Computed values

Q: What does DFT (r2SCAN) give for the (100) surface of SrLaAlGeO6 (F-43m) (remark: may be polar)?
A: The surface energy is 1.65 J/m2.

Q: What does r2SCAN+rVV10 give for Cu2In2Te3I2 (C2)?
A: The density is 5.70 g/cm³ and the cohesive energy is 3.01 eV/atom.

Task: estimate the DFT-PBEsol result for cobalt digermanide (Fm-3m).
Answer: net moment 0.00 μB/atom

Q: What does DFT (r2SCAN) give for bismuth indate (R3c) (temperature: 300)?
A: The lattice thermal conductivity along c at 300 K by the Boltzmann equation in r2SCAN is 4.09 W/(m K).